First-principles data

trigonal HfMoTeSe3 (P-3m1), temperature: 300, bands: hse06; derived from Boltzmann transport at a constant relaxation time (r2SCAN's bands fitted to HSE06's, with spin-orbit coupling), and from Boltzmann transport with scattering in proportion to the density of states (r2SCAN's bands fitted to HSE06's, with spin-orbit coupling); two-model consensus thermoelectric power at 300 K with no doping 0.0 μV/K